Simulation summary

- Ag2PbSiS2Se2 (Fmm2): PET-OMAD-S (machine-learned potential) (remark: without LO-TO splitting) highest-frequency Γ mode without LO–TO splitting 489 1/cm
- orthorhombic BaAg$_2$SnS$_4$ (I222, No. 23), -3.6% [010] uniaxial strain, lateral dimensions fixed: HSE06 (remark: without LO-TO splitting) highest-frequency Γ mode without LO–TO splitting 365 1/cm